double perovskite Ba2ScTaO6 (Fm-3m, #225) by r²SCAN -> bulk modulus 163 GPa